Computed values

Formula; Space group; Case; Theory; Remark; Result
m-ZrO2 (111) slab in vacuum (P21/c, 4 cation layers); -; bare; r2SCAN+rVV10; "not checked against measurements; the k-mesh can miss a band edge"; "mean IE of the two faces 7.11 eV; EA (average of both surfaces) 2.85 eV; computed bandgap energy (counting any surface states) 4.26 eV"
β-Si3N4; P63/m; C on Si's site next to interstitial H, charge +1, C1 symmetry; r²SCAN; -; "length of the defect's H-N bond 1.005 Å; H...N separation between the hydrogen of the defect and the closest acceptor it points towards 2.077 Å; average distance between the defect C atom and 3 neighboring N atoms 1.396 Å; net μ_spin 0 μ_B"
Al2O3 on (0001) Al0.25Ga0.75N; -; "O vacancy (charge +1; spin moment 1 μB; 3.2 Å into the amorphous Al2O3 from the interface at the N face (000-1) of Al0.25Ga0.75N; nearest its centre are Al at 1.9 Å, Al at 2.4 Å and O at 2.4 Å) in a stack"; PBEsol on HSE06 geometries; "atoms' shifts narrowly missed their lab check; one small model of the interface; the glass has partly ordered"; "defect-induced initial-state Al 2p core-level shift for one atom 3.0 Å from the defect center 0.51 eV; defect-induced initial-state O 1s core-level shift for one atom 3.3 Å from the defect center 0.43 eV; defect-induced initial-state Al 2p core-level shift for one atom 3.3 Å from the defect center 0.54 eV; defect-induced initial-state O 1s core-level shift for one atom 3.4 Å from the defect center 0.35 eV"
amorphous In-Ga-Zn oxide (In:Ga:Zn = 1:3:2); -; "O atom (neighbours Ga at 1.83 Å (which has 4 O), Zn at 1.93 Å (4 O), Zn at 1.96 Å (4 O); 2.37 Å from the defect) at interstitial H (charge 0; as H on metal; nearest metals Zn at 1.8 Å, Ga at 1.9 Å, Ga at 2.8 Å, Ga at 2.8 Å and Zn at 3.1 Å)"; HSE06 on r2SCAN geometries; "a learned potential made the glass; this form is never the stable one in HSE06"; "s-orbital spin population in the atom's PAW sphere 0.004 electrons; spin-up minus spin-down p occupancy of the atom's PAW sphere 0.199 electrons"
AlCl3 on AlN(10-10) with full OH coverage of the top Al atoms and full H coverage of the top N atoms (one per atom); -; coverage 1.08 per nm², intact; r2SCAN+rVV10; "the surface is metastable, as it has a lower form; a bond of the surface opens"; "E_def(surface) 2.72 eV; deformation energy of the adsorbate 0.86 eV; interaction energy of the strained adsorbate and surface in the distortion/interaction analysis -5.87 eV; nonlocal correlation contribution to the adsorption energy (dispersion) -0.33 eV; ΔZPVE upon adsorption 0.04 eV; highest harmonic wavenumber of the adsorbate 999 1/cm"
an interstitial H2 molecule in amorphous In-Ga-Zn oxide (In:Ga:Zn = 3:1:1); -; mean over sites beside voids, Fermi level at the conduction band minimum, against H2 gas; r²SCAN; "a learned potential made the glass; not checked against measurements"; energy to form the defect with net charge 0 and H2 intact 0.11 eV
5-layer stack of MoS2 in AbA BaB CbC BcB CbC stacking; -; sites lettered from the bottom, anions in capitals; LDA; not checked against measurements; "vertical distance between the adjacent surface atomic planes of layers 1 and 2, counted from the bottom 2.924 Å; vertical distance between the adjacent surface atomic planes of layers 2 and 3, counted from the bottom 2.896 Å; vertical distance between the adjacent surface atomic planes of layers 3 and 4, counted from the bottom 2.928 Å; vertical distance between the adjacent surface atomic planes of layers 4 and 5, counted from the bottom 2.925 Å"
W; Im-3m; Mg substituting for W at the unstable stacking fault for 1/2[1-11] slip on (110); PBEsol on r2SCAN geometries; "not checked against measurements; the reference site may not be converged"; E_seg at the site nearest the fault plane, negative for binding -0.429 eV
breaking of the silicon-silicon bond in Si(SiH3)(OH)2-SiH3 (a molecular model of silicon) by NH3 under aqueous conditions; -; 3 further explicit waters, etchant at 1 mol/L, associative path; PBE0-D3(BJ)/SMD//B3LYP-D4; this method missed its lab check; ΔG of the product complex vs. separated reactants (25 °C) -38.9 kJ/mol
non-crystalline SiO2 carrying 4.1 Si-CH3 moieties per nm²; -; etch step (*O)3Si(CH3) + H2O(g) → (*O)3Si(OH) + CH4(g) (H2O replacing CH3), at the Si that starts bonded to O at 1.62, O at 1.64, O at 1.67 and C at 1.85 Å, whose 1.85 Å bond breaks, 1.45 nm² cell; transition-state theory on HSE06-D3(BJ)//r2SCAN+rVV10; "r2SCAN+rVV10 missed its lab check on barriers; may include the release of crowding strain; one patch of a glass that a learned potential made; one site of one small amorphous model"; "log10 of the forward rate per vacant site (s⁻¹) from the gas at a reactant partial pressure of 1 Torr and 25 °C -28.1; log10 of the forward rate per vacant site (s⁻¹) from the gas at a reactant partial pressure of 1 Torr and 250 °C -15.2; log10 of the forward rate per vacant site (s⁻¹) from the gas at a reactant partial pressure of 1 Torr and 600 °C -8.2; log10 of the elementary-step rate constant in s⁻¹ from the adsorbed state at T = 25 °C -23.8; log10 of the elementary-step rate constant in s⁻¹ from the adsorbed state at T = 250 °C -8.9; log10 of the elementary-step rate constant in s⁻¹ from the adsorbed state at T = 600 °C -1.1"
the reaction MoCp(CO)* → Mo(CO)* + (Cp)* on Mo(110); -; -; harmonic transition-state theory on r2SCAN+rVV10//rev-vdW-DF2; "the same calculation in rev-vdW-DF2 missed its lab check on barriers; close to its periodic image, so may depend on the cell's size"; "log10 of the forward rate constant in s⁻¹ at 200 °C 1.5; log10 of the forward rate constant in s⁻¹ at 300 °C 3.4; log10 of the forward rate constant in s⁻¹ at 400 °C 4.8"
gas-phase reaction cyclo[C(O)CH2CHCHCHCHCHCH] → cyclo[C(O)CHCHCHCHCHCHCH] + H; -; -; r2SCAN+rVV10//PBE0-D3(BJ); a species has a lower, rearranged form; molar enthalpy of reaction at 298 K 336.2 kJ/mol
Cu(H2O)4+ + C2H3O2- = Cu(C2H3O2)(H2O) + 3 H2O (in aqueous solution); -; ligand, in any protonation state: acetate; ωB97M-V/C-PCM//B3LYP-D4 with no outer waters; the same calculation in ωB97M-V/SMD missed its lab check; log10 K_assoc at T = 25 °C 8.7
perovskite SrTiO3 with 6 Hf for Ti in 8 formula units; -; one quasi-random cell, stress-free, space group P21, pseudocubic axes a ≤ b ≤ c; GGA-PBEsol; not checked against measurements; "lattice parameter along the a axis 4.026 Å; b 4.029 Å; c 4.039 Å; formula-unit volume 65.51 Å³; average bond angle at anions shared by neighboring octahedra 159.3 degrees; largest absolute difference between a cell angle and 90° 0.1 degrees"
the gas-phase dissociative electron attachment e⁻ + SnMeCl3 → SnMeCl2 + Cl⁻; -; -; B2GP-PLYP-D3(BJ)//ωB97X-D3(BJ); not checked against measurements; thermochemical threshold Eth(0 K) 0.22 eV
gas-phase reaction cyclo[C(CH2CH3)(SiH3)CHCHCHCH] → cyclo[C(SiH3)CHCHCHCH] + C2H5; -; -; ωB97M-V//PBE0-D3(BJ); -; molar enthalpy of reaction at 298 K 297.0 kJ/mol